DFT results

Compound & Space group & System & Functional & Result \\
\hline
rhombohedral ordered ZnSe0.2Te0.8 & R3m, rhombohedral & - & PET-OMat-S (machine-learned potential) & formation energy -0.51 eV/atom \\
tetragonal SrMgTi2N4 & P4mm, tetragonal & - & DSH & computed band gap 2.05 eV \\
monoclinic Cs2TiF4Cl2 & C2/m, monoclinic & under an applied pressure of 1 GPa & PET-OMat-S (machine-learned potential) & volume 23.5 Å³/atom \\
trigonal Cd3Mg3S4Te2 & P3m1, trigonal & - & PBEsol & elastic Debye temperature 216.8 K \\